Task: estimate the PBE+D3(BJ) result for the (0001) facet of trigonal calcium magnesium antimonide CaMg2Sb2 (P-3m1) (7.5 Å thick film) (remark: doubtful: it includes the strain energy of another functional's geometry).
Answer: surface energy 0.75 J/m2

Q: What does SevenNet-l3i5+D3(BJ) (machine-learned potential) give for the (100) facet of monoclinic ordered Zr0.5Ti0.5O2 (C2) (7.3 Å thick film)?
A: The surface energy is 1.09 J/m2.

Q: What does EAM (force field) give for the (010) facet of orthorhombic intermetallic TaMo4 (Fmmm) (9.1 Å thick film)?
A: The surface energy is 2.14 J/m2.

Task: estimate the LDA result for the (010) facet of orthorhombic intermetallic NbW3 (Cmmm) (9.0 Å thick film) (remark: doubtful: it includes the strain energy of another functional's geometry).
Answer: surface energy 3.41 J/m2

Q: What does SevenNet-l3i5 (machine-learned potential) give for the (010) surface of LaCu2InO4 (C2/m) (5.5 Å film)?
A: The surface energy is 0.67 J/m2.

Measurements on Cu0.2Au0.8 (alloy) find a mean surface energy of 1.14 J/m² (1123 K).
Q: What does PBEsol give for the (001) facet of monoclinic intermetallic Au4Cu (C2/m) (5.8 Å thick film) (remark: doubtful: it includes the strain energy of another functional's geometry)?
A: The surface energy is 1.12 J/m2.

Task: estimate the r2SCAN result for the (10-10) facet of trigonal cobalt nickel silicide Co2NiSi6 (P-3m1) (9.9 Å thick film) (remark: doubtful: it includes the strain energy of another functional's geometry).
Answer: surface energy 2.08 J/m2

Q: What does SevenNet-0 (machine-learned potential) give for the (10-10) surface of TiPdGe (P-62m) (15.1 Å film)?
A: The surface energy is 1.38 J/m2.